Simulation summary

Compound & Space group & System & Theory & Remark & Result \\
\hline
reaction IrCp(CO)2(g) + 5/8 N2H4(g) → Ir(s) + 3/4 CpH(g) + 5/4 HCN(g) + 2 CO(g) + 7/8 H2(g) & - & - & optB88-vdW//rev-vdW-DF2 & this method missed its lab check, putting depositions too far uphill & reaction energy (electronic) 2.31 eV; ΔG$_{rxn}$ (200 °C, each gas at 1 bar) -0.34 eV; ΔG$_{rxn}$ (300 °C, each gas at 1 bar) -0.81 eV; ΔG$_{rxn}$ (400 °C, each gas at 1 bar) -1.28 eV \\
gas-phase reaction MoCl2(OiPr)3 → MoCl2(OiPr)2 + OiPr & - & - & PBE0-D3(BJ) & not checked against measurements & reaction enthalpy for bond cleavage at 298 K 264.3 kJ/mol; ΔrS(298 K, 1 bar) 200 J/(mol K) \\
amorphous InGaZnO4 of low density (5.53 g/cm³) & - & In atom (bonded to 5 O; 3.98 Å from the defect) at an O vacancy holding two H (charge +2; as one H on metal and a hydroxyl; the missing O was bonded to 1 In and 2 Ga; nearest metals Ga at 1.7 Å, In at 2.2 Å, Ga at 2.5 Å, Zn at 3.0 Å and Ga at 3.5 Å) & LAK on r²SCAN geometries & such values missed their lab check, which had only other elements; a learned potential made the glass; the sign means little, as η is near 1 & ¹¹⁵In NMR quadrupolar coupling parameter C_Q -202 MHz \\
cleavage of the B(CO)–H bond in gas-phase BH(CO) & - & - & CCSD(T)//ωB97X-D3(BJ) & not checked against measurements & BDE at 0 K 4.35 eV \\
gas-phase reaction Al(CH3CH(CH2)CH3)2(hfac) → Al(CH3CH(CH2)CH3)(hfac)(CH3) + CH3CHCH2 & - & hfac: hexafluoroacetylacetonate & rev-vdW-DF2//PBE0-D3(BJ) & the same calculation in ωB97M-V missed its lab check on main-group barriers & ΔH‡(298 K), single step 199.5 kJ/mol \\
wurtzite AlN containing 25 at.% scandium relative to total cations & - & (0001) growth plane, -2% biaxial strain, disorder represented by a single quasi-random Al$_{36}$Sc$_{12}$N$_{48}$ supercell & r2SCAN & not checked against measurements & open-circuit LA velocity along c, v$_{L}$^D 9.81 km/s \\
tetragonal AlTi & P4/mmm, No. 123 & aluminum atoms randomly occupying titanium lattice sites, Ti-site fraction 6%, overall site fraction 2.9/100 & r²SCAN on PBEsol geometries & - & g(E$_{F}$), electronic density of states per atom at the Fermi level 0.70 states/(eV atom) \\
loss of OH from WO$_{2}$(OH)$_{2}$ to give WO$_{2}$(OH) in the gas phase & - & - & CCSD(T)//ωB97X-D3(BJ) & not checked against measurements & BDE at 0 K 5.09 eV \\
bare monoclinic HfO2(-111) & - & C atom (in C4H10N; bonded to 3 H and C; one of 3 alike) of reacted SiH2(NHtBu)2 (split into C4H12NSi (on Hf and O) and C4H10N (on Hf)), coverage 0.76 per nm² & r²SCAN ΔSCF on r²SCAN+rVV10 geometries & not checked against measurements; other products may be lower & core-level C 1s binding-energy shift (relative to C bonded to 3 H and C in gaseous SiH2(NHtBu)2) -0.21 eV; initial-state part of the C 1s shift (relative to C bonded to 3 H and C in gaseous SiH2(NHtBu)2) 0.79 eV; final-state (screening) part of the C 1s shift (relative to C bonded to 3 H and C in gaseous SiH2(NHtBu)2) -1.00 eV \\
O vacancy with added H near the amorphous HfO$_{2}$/amorphous InGa$_{3}$Zn$_{2}$O$_{8}$ interface & - & d$_{int}$ = 0.7 Å (in a-InGa$_{3}$Zn$_{2}$O$_{8}$, from interface #2) & TASK & one site in one model; shallow levels aren't counted; the passivant doesn't stay bonded at the defect; a nearby site is lower; a lower state of another sort isn't counted; includes a wider rearrangement of the stack; its depth differs with its charge & stable charge state at the a-InGa$_{3}$Zn$_{2}$O$_{8}$ VBM 3 e; equilibrium charge state at E$_{F}$ = E$_{C}$ in a-InGa$_{3}$Zn$_{2}$O$_{8}$ 1 e \\
anatase TiO$_{2}$ (001) (bulk I41/amd, free-standing slab, 6 cation layers) & - & pristine surfaces, 2D lattice optimized, areas of the initial as-cut cell & r²SCAN+rVV10 & not checked against measurements & ⟨M–O⟩ bond length of 2-coordinated surface O atoms 1.86 Å; average Bader charge of 2-fold coordinated surface O -1.13 e; ⟨M–O⟩ bond length of 3-coordinated surface O atoms 1.95 Å; average Bader charge of 3-fold coordinated surface O -1.19 e \\
isolated neutral V–Kr atom pair & - & lowest electronic state identified & scalar-relativistic r²SCAN & - & ε$_{HOMO}$(R = 2 Å) -2.57 eV; ε$_{HOMO}$(R = 2.2 Å) -2.55 eV; ε$_{HOMO}$(R = 2.4 Å) -2.58 eV; ε$_{HOMO}$(R = 2.6 Å) -2.63 eV; ε$_{HOMO}$(R = 2.8 Å) -2.67 eV; ε$_{HOMO}$(R = 3 Å) -2.70 eV \\
amorphous In-Ga-Zn oxide (In:Ga:Zn = 5:1:3) & - & H atom (neighbours Ga at 1.72 Å (which has 3 O), Zn at 1.77 Å (3 O); nearest O at 2.77 and 2.86 Å) at an O vacancy holding one H (charge +1; as H on metal; the missing O was bonded to 1 Ga and 2 Zn; nearest metals Ga at 1.9 Å, Zn at 2.0 Å, Zn at 2.3 Å, In at 3.0 Å and Ga at 3.4 Å) & r2SCAN & such values missed their lab check, which had only other elements; a learned potential made the glass & ²H C_Q 0.060 MHz; η$_{Q}$ 0.34 \\
SiFI_ads → SiF_ads + I_ads step on the Ru/Si-terminated surface of CsCl-type RuSi(110) & - & - & r²SCAN+rVV10//rev-vdW-DF2 & the same calculation in rev-vdW-DF2 missed its lab check & forward activation barrier from the adsorbed reactant 0.06 eV \\
hexagonal VSi$_{2}$ & P6$_{2}$22, No. 180 & random distribution of silicon vacancies, Si-site fraction 18%, overall site fraction 12.2/100 & PBEsol & the lattice partly rebuilt itself on relaxing; a cell changed shape, which a film might not allow & r.m.s. atomic displacement √⟨u²⟩ relative to the lattice sites 0.37 Å; largest principal strain against the perfect crystal at equal volume (in any cell, uncertain by up to 2 points) 5.8 % \\
GeS$_{2}$ in the amorphous state & - & reaction S-S + HF → S-F + H-S of one molecule with one S-S bond, at one 2.05 Å bond picked as typical, with the attacked S bonded to 1 S and 1 Ge, and the leaving S to 2 S at an angle of 107° to the bond & r²SCAN+rVV10 & barely checked against measurements; a learned potential made the glass; other bonds change too; probably about 0.2 eV too low, to judge by coupled cluster on molecules; the highest of 2 saddles; a higher saddle may lie on the way & energy of the transition state with respect to the separated reactants (free molecule and glass) 2.27 eV; activation barrier ΔE‡ referenced to the molecule's most stable precursor state at the bond 2.63 eV \\
one V adatom on unsupported graphene with a tri-vacancy & - & - & r²SCAN+rVV10 & not checked against measurements; the atom falls into the opening, which then holds it; leaving the opening costs more & through-plane migration barrier across the sheet from the landing site 0.00 eV \\
NMe3 adsorbed on W(110), with half a layer of O in threefold hollows (2×1) & - & undissociated, 0.88 molecules/nm² & r²SCAN+rVV10 & - & shortest bond length between an N atom of the adsorbate and an W atom of the surface 2.64 Å; largest-magnitude change in C-N bond length on adsorption (signed) 0.028 Å \\
a-Ga-Zn-O (cation ratio Ga:Zn = 5:1) & - & Ga atom (bonded to 4 O; 3.99 Å from the defect) at interstitial H (charge -1; as a hydroxyl; nearest metals Zn at 2.4 Å, Ga at 2.4 Å, Ga at 2.9 Å, Ga at 3.1 Å and Ga at 3.6 Å) & HSE06 on r²SCAN geometries & such values missed their lab check; a learned potential made the glass; metals trap two of the electrons, and in HSE06 such forms are almost never as stable as charge +1; includes a lasting rearrangement of the glass & ⁷¹Ga QCC (C_Q) -19.4 MHz \\
amorphous SiO$_{2}$ with 4.1 Si-CH$_{3}$ groups/nm² & - & N atom (in a molecule with no bond to the surface; bonded to 2 C and Hf; one of 3 alike) of intact adsorbed HfCp(NMe2)3, surface coverage 0.69 nm⁻² & r²SCAN+rVV10 & one small patch, and a learned potential made the glass & N-C bond distance 1.45 Å; N-Hf bond distance 2.04 Å; vertical offset Δz from the highest non-H atom of the pre-adsorption surface 0.4 Å \\
MeNH2 adsorbed on Si(100)-(2×1), with one H on each dimer atom & - & undissociated, 0.85 molecules/nm² & RPA+rSE@PBEsol//r²SCAN+rVV10 & not checked against measurements & electronic adsorption energy ΔE$_{ads}$, exothermic negative -0.31 eV \\
monoclinic Re$_{2}$ScO$_{6}$ & P2$_{1}$/c, No. 14 & r2SCAN-relaxed structure, b < c < a & r²SCAN + Boltzmann transport with a constant mean free path & not checked against measurements & three-axis average of the transverse orbital MR at a field-mean free path product of 100 T nm 1.4 %; three-axis average of the transverse orbital MR at a field-mean free path product of 1000 T nm 51 %; longitudinal orbital MR (three-axis average, field × mean free path = 100 T nm) 0.81 %; longitudinal orbital MR (three-axis average, field × mean free path = 1000 T nm) 21 % \\
α-Ge & - & vacancy–N defect pair ($\mathrm{Va_{Ge}}$–$\mathrm{N_{Ge}}$), N↑ − N↓ equivalent to 0 μB at q = -1 and 1 μB at q = -2 & HISS & the spin is unsure; such values missed their lab check & photon energy of vertical emission on electron capture at charge -1, if radiative 0.35 eV; vertical absorption energy for exciting an electron from the defect at charge -2 to the conduction band 0.60 eV; vertical emission energy for radiative capture of a hole by the defect in charge state -2 0.47 eV; vertical photoionisation energy for hole release from charge state -1 0.71 eV \\
NiCl2(10-14) & - & reaction Ni* + 2 Cl* + NMe3(g) → Ni vacancy + NiCl2(NMe3)(g) at a top Ni atom (originally bonded to 5 Cl), 1.44 nm² cell & HSE06-D3(BJ)//r²SCAN+rVV10 & not checked against measurements & ΔE$_{overall}$ per atom removed 1.91 eV \\
the 180° domain wall on (31-40) in wurtzite ZnSe & - & an IDB* with a kink every 3½ cells, whose step moves those kinks, at +3% biaxial strain across the polar axis & r²SCAN+rVV10 & not checked against measurements & domain wall formation energy per unit area 127.8 mJ/m²; activation energy per unit area for moving the entire domain wall one step 51.3 mJ/m²; critical field for barrierless motion of the entire domain wall at 0 K 20 MV/cm; polarization change from one side of the DW to the other 109.5 μC/cm² \\
clean Cu(111) vs. methylated amorphous SiO$_{2}$ as a proxy for SiOCH, with Si-CH$_{3}$ and OH densities of 2.8 and 1.4 nm⁻² & - & initial uptake of bis(ethylcyclopentadienyl)ruthenium after the inhibitor 1-octanethiol (100 Pa; a layer with a one-molecule gap in each cell wherever it stays), 10 Pa precursor partial pressure & transition-state theory on rev-vdW-DF2//r²SCAN+rVV10 (no better than guessing on published processes) & this method missed its lab check on sticking probabilities; first steps on ideal surfaces, not a film's selectivity; one patch of a glass that a learned potential made; the limits are for a further step that takes 1 s or no time; the slab may have a lower form; this approach missed its lab check on selectivity; uptake on Cu(111) is rough; uptake on SiOCH may be too high & lower bound on log10 of the ratio of uptake rates, Cu(111) to SiOCH, at 150 °C -27.6; lower bound on log10 of the ratio of uptake rates, Cu(111) to SiOCH, at 250 °C -20.8; upper bound for the uptake rate on Cu(111) relative to that on SiOCH, as log10, at 150 °C -9.1; upper bound for the uptake rate on Cu(111) relative to that on SiOCH, as log10, at 250 °C -8.3 \\
gas-phase protolysis MoOF4 + HN(CH3)2 → MoO(N(CH3)2)F3 + HF & - & - & r²SCAN-D4//ωB97X-D3(BJ) & the same calculation in ωB97M-V missed its lab check on transition metals' reaction enthalpies & 298 K reaction enthalpy 10.6 kJ/mol \\
H-terminated Si$_{0.5}$Ge$_{0.5}$(100)-(2×1) with one H per dimer atom & - & etch step (*Si)Si(OH)3 + H2O(g) + H2O(g) → *SiH + H2O(g) + Si(OH)4(g) (H2O breaking the last Si-Si back bond, with a second H2O as the proton's relay; once the site has reacted with 2 H2O), Si center with initial d(Si–O) = 1.63, 1.64, 1.65 Å and d(Si–Si) = 2.36 Å, breaking the 2.36 Å bond, cell area 1.22 nm² & r²SCAN+rVV10 & may include the relief of strain in an etched pit; one random arrangement of the alloy & change in outward dipole moment per cell after the reaction step and removal of any gaseous product, relative to the surface before the step 0.06 e Å \\
N_O in amorphous In-Ga-Zn-O (In:Ga:Zn = 4:1:1) & - & site: O, original bonds: O–In 2.08 Å, O–In 2.12 Å, O–In 2.13 Å & DD-PBE0 & a learned potential made the glass; not checked against measurements, and a related check on crystals missed; one site in one model & incorporation energy of ½N$_{2}$ into the O vacancy (initial charge 0, final charge -1, Fermi energy at the CBM, negative if exothermic) 1.46 eV; incorporation energy of ½N$_{2}$ into the O vacancy (initial charge +2, final charge -1, Fermi energy at the CBM, negative if exothermic) 1.22 eV \\
wurtzite GaN containing 20.8 at.% boron relative to total cations & - & zero stress, single Ga$_{38}$B$_{10}$N$_{48}$ SQS, homogeneous polarization switching via the nonpolar h-BN-like phase & LDA & not checked against measurements & activation barrier for ferroelectric switching 432.1 meV per formula unit; energy of the switched state referenced to the as-built state, dopants staying on the same sites 3.1 meV per formula unit \\
gaseous Al(NEtMe2)⁺ & - & singlet, cation of: (ethyldimethylamine)aluminium & ωB97X-D3(BJ) & - & Al–N distance 2.073 Å \\
gaseous Cr(CO)6 & - & - & ωB97M-V//PBE0-D3(BJ) & - & ground-state spin multiplicity 1 \\